Relaxed structures from a DFT study of these cases:
- (cyclopentadienyl)tris(dimethylamido)hafnium adsorbed on a full inhibitor layer of benzotriazole (bound by benzotriazole + OH* → C6H4N3* + H2O; 4.2 per nm²) on amorphous HfO2 with 6.7 OH per nm²
- the reaction [C6H4N3]* + HfCp(NMe2)3 → NMe2* + [C6H4N3]Hf(C5H5)(NMe2)2* (HfCp(NMe2)3 = (cyclopentadienyl)tris(dimethylamido)hafnium) at a full inhibitor layer of benzotriazole (bound by benzotriazole + OH* → C6H4N3* + H2O; 4.2 per nm²) on amorphous HfO2 with 6.7 OH per nm²
- the reaction O-H* + HfCp(NMe2)3 → O-Hf(C5H5)(NMe2)2* + HNMe2 (HfCp(NMe2)3 = (cyclopentadienyl)tris(dimethylamido)hafnium) at a full inhibitor layer of benzotriazole (bound by benzotriazole + OH* → C6H4N3* + H2O; 4.2 per nm²) on amorphous HfO2 with 6.7 OH per nm²
- (cyclopentadienyl)tris(dimethylamido)hafnium adsorbed on a full inhibitor layer of benzotriazole (bound by benzotriazole + OH* → C6H4N3* + H2O; 4.2 per nm²), less one molecule per cell, on amorphous HfO2 with 6.7 OH per nm²
- the reaction [C6H4N3]* + HfCp(NMe2)3 → NMe2* + [C6H4N3]Hf(C5H5)(NMe2)2* (HfCp(NMe2)3 = (cyclopentadienyl)tris(dimethylamido)hafnium) at a full inhibitor layer of benzotriazole (bound by benzotriazole + OH* → C6H4N3* + H2O; 4.2 per nm²), less one molecule per cell, on amorphous HfO2 with 6.7 OH per nm²
- the reaction O-H* + HfCp(NMe2)3 → O-Hf(C5H5)(NMe2)2* + HNMe2 (HfCp(NMe2)3 = (cyclopentadienyl)tris(dimethylamido)hafnium) at a full inhibitor layer of benzotriazole (bound by benzotriazole + OH* → C6H4N3* + H2O; 4.2 per nm²), less one molecule per cell, on amorphous HfO2 with 6.7 OH per nm²

They can include metastable forms and reference structures, such as a clean host or a free molecule. Learned potentials proposed many of the starting structures, and made any amorphous part.

A slab (C24H26Hf28N12O59), relaxed in r2SCAN+rVV10 with the first 49 atoms held:
149
Lattice="11.0452 0 0 -0.3012 10.8186 0 0 0 32.5" pbc="T T F"
H 3.936 6.808 6
O 4.147 7.473 6.655
H 0.503 1.544 7.021
H 2.618 3.776 7.005
O 1.034 0.885 7.479
O 1.971 3.436 7.627
H 6.892 8.544 7.691
O 1.544 9.102 7.869
O 9.528 8.735 8.066
Hf 3.057 7.979 8.209
H 4.377 10.627 8.22
O 2.018 6.307 8.3
O 4.565 9.685 8.312
O 6.901 8.257 8.61
Hf -0.088 9.996 8.559
O 10.165 4.413 8.75
Hf 2.333 1.742 8.914
O 4.261 1.958 8.916
Hf 1.026 4.792 8.981
H 6.879 6.044 8.958
O 9.872 0.572 9.287
O 6.962 5.309 9.578
O 7.571 2.533 9.751
Hf 8.725 8.243 9.782
O 1.72 0.124 9.932
Hf 5.617 9.168 10.042
O 1.548 3.061 10.13
Hf 8.717 4.309 10.109
O 3.958 7.954 10.117
Hf 5.618 2.347 10.356
O 9.403 6.454 10.389
O 10.53 9.066 10.431
O 5.564 0.263 10.567
Hf 8.797 1.012 10.78
O 7.66 9.826 10.836
O 0.983 5.385 10.872
O 5.046 4.194 10.951
O 6.887 7.56 10.973
O 9.74 2.813 11.216
Hf 6.206 5.764 11.69
O 1.466 8.172 11.661
Hf 0.733 10.249 11.7
Hf -0.152 6.857 11.828
Hf 0.517 3.438 11.92
O 7.726 4.499 11.956
O 4.279 2.079 12.061
O 6.846 1.814 12.203
Hf 3.387 7.977 12.179
O 5.192 9.052 12.168
O 9.944 0.176 12.262
O 1.008 1.459 12.341
O 4.157 6.139 12.356
O 10.307 5.056 12.641
O 2.815 10.209 12.578
Hf 5.126 0.316 12.68
Hf 7.358 8.718 12.747
Hf 4.045 3.964 12.797
O 9.363 8.099 12.801
O 2.088 4.043 13.191
O 6.724 6.895 13.416
Hf 7.444 3.195 13.552
O 5.809 4.394 13.594
O 6.649 10.45 13.563
O 0.414 9.893 13.7
O 0.392 6.911 13.944
Hf 10.75 1.044 13.969
O -0.013 3.108 14.075
O 2.981 8.165 14.241
O 8.852 1.775 14.279
O 4.367 0.286 14.663
O 3.853 3.004 14.716
O 8.286 4.77 14.697
Hf 10.331 5.095 14.655
Hf 10.124 8.586 14.741
Hf 2.234 10.084 14.704
O 7.866 8.656 14.929
O 6.522 1.963 14.955
O 1.59 1.126 15.089
Hf 1.846 3.173 15.139
Hf 7.866 0.245 15.177
Hf 7.523 6.57 15.196
O 9.549 10.51 15.345
Hf 1.894 6.941 15.467
O 1.11 5.046 15.576
O 9.504 6.794 15.634
O 3.671 5.943 15.729
O 0.887 8.676 15.83
Hf 4.858 1.79 15.973
N 10.073 3.682 16.543
O 6.257 6.196 16.728
O 6.579 0.326 16.795
N 0.093 2.894 16.769
O 3.172 3.182 17.023
N 2.96 10.116 16.956
H 6.687 3.543 17.094
O 5.723 3.413 17.154
Hf 4.405 5.053 17.196
N 9.036 3.386 17.294
N 3.876 0.403 17.437
H 6.092 10.453 17.437
H 6.293 6.843 17.51
C 10.768 2.031 17.745
N 1.753 6.546 17.747
H 2.668 3.055 17.845
N 2.634 9.277 17.896
H 10.653 8.423 17.987
H 1.418 0.722 18.081
C 9.435 2.353 18.089
N 2.412 5.45 18.143
C 0.414 0.992 18.378
C 0.627 6.585 18.506
C 10.63 7.517 18.579
C 3.933 0.255 18.785
N 5.716 7.327 18.931
N 4.95 6.228 19.032
C 8.767 1.662 19.11
N 1.799 4.752 19.065
C 3.034 9.827 19.07
C 0.648 5.43 19.325
C 10.795 0.324 19.383
H 7.749 1.914 19.385
C 9.61 7.228 19.459
H 4.87 2.049 19.598
H 8.784 7.922 19.561
C 9.47 0.663 19.75
C 4.415 1.087 19.806
H -0.052 10.336 19.906
H 7.071 9.567 20.061
C 10.64 5.145 20.204
C 9.604 6.053 20.248
C 5.885 7.754 20.197
N 4.611 5.906 20.264
C 2.891 9.367 20.386
H 9.009 0.122 20.568
H 2.431 8.409 20.595
C 6.574 8.859 20.714
H 10.649 4.249 20.813
H 8.763 5.879 20.91
C 5.192 6.851 21.043
C 4.259 0.624 21.095
C 3.355 10.196 21.383
H 4.606 1.235 21.919
C 6.577 9.004 22.082
C 5.197 7.02 22.435
H 3.267 9.888 22.417
H 7.1 9.842 22.529
C 5.9 8.094 22.931
H 4.669 6.333 23.084
H 5.937 8.26 24.001

A slab (C35H49Hf29N15O59), relaxed in r2SCAN+rVV10 with the first 49 atoms held:
187
Lattice="11.0452 0 0 -0.3012 10.8186 0 0 0 35" pbc="T T F"
H 3.936 6.808 6
O 4.147 7.473 6.655
H 0.503 1.544 7.021
H 2.618 3.776 7.005
O 1.034 0.885 7.479
O 1.971 3.436 7.627
H 6.892 8.544 7.691
O 1.544 9.102 7.869
O 9.528 8.735 8.066
Hf 3.057 7.979 8.209
H 4.377 10.627 8.22
O 2.018 6.307 8.3
O 4.565 9.685 8.311
O 6.901 8.257 8.61
Hf -0.088 9.996 8.559
O 10.165 4.413 8.75
Hf 2.333 1.742 8.914
O 4.261 1.958 8.916
Hf 1.026 4.792 8.981
H 6.879 6.044 8.958
O 9.872 0.572 9.287
O 6.962 5.309 9.578
O 7.571 2.533 9.751
Hf 8.725 8.243 9.782
O 1.72 0.124 9.932
Hf 5.617 9.168 10.042
O 1.548 3.061 10.13
Hf 8.717 4.309 10.109
O 3.958 7.954 10.117
Hf 5.618 2.347 10.356
O 9.403 6.454 10.389
O 10.53 9.066 10.431
O 5.564 0.263 10.567
Hf 8.797 1.012 10.78
O 7.66 9.826 10.836
O 0.983 5.385 10.872
O 5.046 4.194 10.951
O 6.887 7.56 10.973
O 9.74 2.813 11.216
Hf 6.206 5.764 11.69
O 1.466 8.172 11.661
Hf 0.733 10.249 11.7
Hf -0.152 6.857 11.828
Hf 0.517 3.438 11.92
O 7.726 4.499 11.956
O 4.279 2.079 12.061
O 6.846 1.814 12.203
Hf 3.387 7.977 12.179
O 5.192 9.052 12.168
O 9.947 0.163 12.253
O 1.009 1.463 12.33
O 4.163 6.139 12.362
O 10.291 5.066 12.641
O 2.828 10.193 12.579
Hf 5.134 0.308 12.675
Hf 4.013 3.971 12.762
O 9.372 8.098 12.782
Hf 7.348 8.737 12.753
O 2.059 4.075 13.165
O 6.723 6.905 13.438
Hf 7.427 3.196 13.578
O 5.788 4.357 13.584
O 6.593 10.426 13.63
O 0.442 9.875 13.682
Hf 10.743 1.054 13.945
O 0.413 6.906 13.95
O -0.038 3.129 14.065
O 8.847 1.781 14.277
O 3.009 8.149 14.257
O 4.335 0.393 14.624
Hf 10.356 5.126 14.649
O 3.781 3.059 14.658
O 8.278 4.792 14.728
Hf 10.171 8.584 14.699
Hf 2.248 10.099 14.692
O 7.932 8.667 14.894
O 1.548 1.101 15.033
Hf 1.799 3.15 15.135
Hf 7.947 0.224 15.229
O 6.553 1.953 15.15
Hf 7.553 6.632 15.217
O 9.618 10.507 15.303
Hf 1.96 6.946 15.541
O 1.164 5.059 15.602
O 9.523 6.812 15.624
O 0.93 8.674 15.844
Hf 4.754 1.919 15.922
O 3.72 6.145 16.152
N 10.109 3.841 16.627
N -0.054 2.834 16.675
O 5.561 3.82 16.846
H 6.527 3.766 16.785
O 2.943 2.74 16.939
N 2.993 10.312 16.934
O 6.44 6.654 16.956
O 7.536 0.14 17.161
N 4.483 0.074 17.283
H 0.775 0.249 17.61
N 9.217 3.812 17.591
H 10.213 7.83 17.58
C 10.613 2.056 17.718
H 2.463 2.317 17.659
Hf 4.74 5.565 17.658
H 6.652 7.319 17.682
H 8.213 0.093 17.844
N 1.775 6.705 17.894
N 2.298 9.919 17.967
C 0.023 0.807 18.151
C 9.526 2.712 18.338
C 10.441 7.262 18.465
N 2.713 6.062 18.587
C 4.252 10.785 18.64
H 5.27 2.539 18.744
H 6.755 5.054 18.731
C 0.675 6.746 18.687
C 3.023 10.241 19.067
H 6.534 0.601 19.245
H 3.587 2.785 19.198
H 8.474 7.295 19.239
C 10.497 0.299 19.298
H 1.771 3.555 19.349
N 6.258 7.847 19.263
C 9.489 6.97 19.408
N 5.199 7.07 19.388
C 9.006 2.213 19.539
C 4.608 2.984 19.49
C 5.558 0.264 19.567
N 4.854 4.421 19.607
H 6.826 3.669 19.742
C 6.318 4.623 19.655
H 10.526 10.15 19.664
N 2.297 5.707 19.795
C 0.989 6.069 19.88
C 9.516 1.023 20.012
H 1.722 1.908 20.012
H 8.268 2.753 20.113
C 1.5 2.966 20.222
H 0.409 3.038 20.328
H 8.375 9.436 20.295
H 4.785 2.467 20.428
C 2.683 10.167 20.421
H 6.644 5.28 20.459
C 6.556 8.291 20.507
C 9.787 6.24 20.581
N 4.765 6.968 20.651
H 1.705 9.823 20.728
C 5.229 0.141 20.898
C 0.014 5.797 20.851
H 9.149 0.641 20.955
C 7.619 9.073 20.974
H 8.99 6.039 21.289
C 3.648 10.551 21.324
N 2.18 3.392 21.433
C 5.583 7.77 21.381
H 2.769 7.962 21.376
H 5.975 0.372 21.649
Hf 3.625 4.909 21.573
H 6.391 3.12 21.706
H 0.27 5.243 21.742
H 1.169 7.909 22.129
H 1.747 1.491 22.259
C 2.242 7.69 22.282
C 7.652 9.338 22.323
C 5.747 3.596 22.426
H 3.439 10.506 22.386
C 1.618 2.563 22.485
H 0.531 2.729 22.574
N 2.463 6.311 22.605
H 6.643 5.628 22.656
C 5.587 8.107 22.743
H 8.465 9.923 22.737
H 4.275 2.002 22.869
C 5.879 4.916 22.923
C 4.648 2.995 23.058
H 2.582 8.369 23.085
C 6.633 8.881 23.192
H 4.801 7.765 23.399
H 2.057 2.754 23.458
C 1.728 5.985 23.807
H 0.717 6.419 23.771
H 1.606 4.91 23.938
C 4.873 5.111 23.888
C 4.107 3.935 23.965
H 6.682 9.151 24.24
H 4.705 6 24.474
H 3.285 3.774 24.642
H 2.206 6.384 24.72

A slab (C35H49Hf29N15O59), relaxed in r2SCAN+rVV10 with the first 49 atoms held:
187
Lattice="11.0452 0 0 -0.3012 10.8186 0 0 0 35" pbc="T T F"
H 3.936 6.808 6
O 4.147 7.473 6.655
H 0.503 1.544 7.021
H 2.618 3.776 7.005
O 1.034 0.885 7.479
O 1.971 3.436 7.627
H 6.892 8.544 7.691
O 1.544 9.102 7.869
O 9.528 8.735 8.066
Hf 3.057 7.979 8.209
H 4.377 10.627 8.22
O 2.018 6.307 8.3
O 4.565 9.685 8.311
O 6.901 8.257 8.61
Hf -0.088 9.996 8.559
O 10.165 4.413 8.75
Hf 2.333 1.742 8.914
O 4.261 1.958 8.916
Hf 1.026 4.792 8.981
H 6.879 6.044 8.958
O 9.872 0.572 9.287
O 6.962 5.309 9.578
O 7.571 2.533 9.751
Hf 8.725 8.243 9.782
O 1.72 0.124 9.932
Hf 5.617 9.168 10.042
O 1.548 3.061 10.13
Hf 8.717 4.309 10.109
O 3.958 7.954 10.117
Hf 5.618 2.347 10.356
O 9.403 6.454 10.389
O 10.53 9.066 10.431
O 5.564 0.263 10.567
Hf 8.797 1.012 10.78
O 7.66 9.826 10.836
O 0.983 5.385 10.872
O 5.046 4.194 10.951
O 6.887 7.56 10.973
O 9.74 2.813 11.216
Hf 6.206 5.764 11.69
O 1.466 8.172 11.661
Hf 0.733 10.249 11.7
Hf -0.152 6.857 11.828
Hf 0.517 3.438 11.92
O 7.726 4.499 11.956
O 4.279 2.079 12.061
O 6.846 1.814 12.203
Hf 3.387 7.977 12.179
O 5.192 9.052 12.168
O 9.949 0.161 12.249
O 1.009 1.464 12.328
O 4.165 6.138 12.363
O 10.292 5.069 12.641
O 2.827 10.188 12.577
Hf 5.137 0.307 12.672
Hf 4.009 3.973 12.758
O 9.371 8.098 12.786
Hf 7.344 8.733 12.761
O 2.055 4.077 13.159
O 6.725 6.9 13.448
Hf 7.431 3.201 13.578
O 5.788 4.352 13.584
O 6.589 10.422 13.639
O 0.441 9.871 13.679
Hf 10.74 1.052 13.941
O 0.414 6.911 13.955
O -0.043 3.13 14.065
O 8.846 1.779 14.274
O 3.023 8.146 14.258
O 4.33 0.405 14.61
O 3.774 3.085 14.658
O 8.282 4.799 14.723
Hf 10.362 5.136 14.65
Hf 10.171 8.581 14.697
Hf 2.247 10.1 14.691
O 7.93 8.66 14.902
O 1.54 1.095 15.022
Hf 1.79 3.146 15.131
Hf 7.947 0.23 15.236
O 6.562 1.964 15.171
Hf 7.553 6.628 15.237
O 9.617 10.504 15.298
Hf 1.98 6.95 15.548
O 1.177 5.064 15.604
O 9.526 6.812 15.635
O 0.949 8.685 15.838
Hf 4.747 1.93 15.907
O 3.727 6.151 16.201
N 10.112 3.864 16.617
N -0.071 2.841 16.682
O 2.907 2.667 16.909
H 6.469 3.744 16.874
O 5.502 3.779 16.937
N 3.029 10.333 16.936
O 6.458 6.607 17.005
O 7.602 0.127 17.182
N 4.531 0.088 17.256
H 10.313 8.084 17.503
H 2.438 2.211 17.615
N 9.231 3.883 17.59
H 0.724 0.267 17.705
Hf 4.721 5.574 17.728
H 6.686 7.275 17.716
H 8.317 0.094 17.826
C 10.594 2.103 17.753
N 1.792 6.813 17.895
N 2.328 10.011 17.989
C -0.016 0.86 18.228
C 9.523 2.798 18.362
C 10.507 7.565 18.425
C 4.6 0.059 18.616
N 2.697 6.171 18.631
C 0.707 6.992 18.686
H 4.621 2.537 18.771
H 6.624 4.914 18.836
C 3.062 10.377 19.071
H 6.573 0.761 19.164
H 3.053 3.193 19.225
H 8.556 7.792 19.19
N 6.269 7.875 19.316
C 10.454 0.409 19.398
C 9.547 7.416 19.389
C 5.604 0.433 19.517
C 4.088 3.106 19.528
N 5.261 7.037 19.471
C 8.995 2.356 19.58
H 6.474 3.354 19.58
H 1.335 3.88 19.58
N 4.661 4.446 19.666
C 6.133 4.383 19.682
H 10.466 10.27 19.803
N 2.268 5.937 19.866
C 0.992 6.401 19.932
C 9.487 1.175 20.091
H 8.272 2.941 20.13
H 1.172 2.268 20.288
H 8.234 9.69 20.289
C 2.73 10.378 20.43
H 4.119 2.535 20.456
C 1.083 3.346 20.492
C 6.536 8.38 20.546
H 6.583 4.844 20.559
C 9.809 6.777 20.622
H 0.021 3.538 20.687
N 4.833 6.953 20.737
H 1.752 10.058 20.763
C 5.284 0.372 20.855
C 0.01 6.283 20.927
C 7.531 9.261 20.985
H 9.126 0.832 21.051
H 9.008 6.695 21.35
C 3.707 10.791 21.307
C 5.606 7.819 21.442
H 2.895 8.177 21.401
H 6.028 0.644 21.592
N 1.901 3.713 21.635
H 6.039 3.017 21.702
Hf 3.522 5.066 21.666
H 0.24 5.797 21.864
H 1.316 8.239 22.193
C 2.378 7.966 22.329
C 7.564 9.552 22.328
H 3.508 10.786 22.371
H 1.425 1.841 22.512
C 5.502 3.566 22.455
H 6.607 5.507 22.602
C 1.355 2.923 22.727
N 2.526 6.589 22.696
H 8.329 10.215 22.717
C 5.606 8.179 22.798
H 0.282 3.136 22.866
C 5.795 4.872 22.924
H 3.908 2.135 23.011
H 2.776 8.653 23.097
C 4.388 3.088 23.161
C 6.599 9.03 23.221
H 4.85 7.798 23.467
H 1.846 3.106 23.676
C 4.875 5.175 23.945
C 1.8 6.349 23.924
H 0.814 6.84 23.893
C 4.001 4.085 24.085
H 1.621 5.289 24.096
H 6.642 9.32 24.264
H 4.836 6.079 24.528
H 3.206 4.017 24.808
H 2.321 6.753 24.811
